At the r²SCAN+rVV10 level, the cubic ZrN(100)/orthorhombic YF3(010) interface (remark: this method failed a lab check: work of separation) shows a work of separation (WoS) of 0.83 J m-2.